Simulation summary

With PBEsol, we obtain for CuAu-ordered GaAlAs2 (at 1 GPa) a volume of 22.5 Å³/atom.
Calculations on ZrNbS3Te (P3m1) with r2SCAN+rVV10 yield a volume of 23.2 Å³/atom.
With HSE06, we obtain for V5Ge (Cmmm) (on the lattice of Nb5Ge) a calculated band gap of 0.00 eV.
With SCAN, we obtain for Sc2ZnPd (Fm-3m) a density of states within about 0.2 eV of the Fermi level of 0.567 states/eV per atom and a mean Fermi velocity of 5.488 10⁵ m/s.
Calculations on Sc6Sn2N (P-3m1) with PBEsol yield a formation energy of -0.93 eV/atom.
Calculations on Fe4Al3 (I4/mmm) (+4.5% uniaxial strain along [001]) with LDA yield a net magnetic moment of 1.07 μB/atom.
With PBEsol, we obtain for SrCo2Ga2 (I4/mmm) a bulk modulus of 72 GPa.
With TASK, we obtain for Zn2Cd3Se2Te3 (Imm2) (at 2 GPa) a calculated smallest direct gap of 1.973 eV.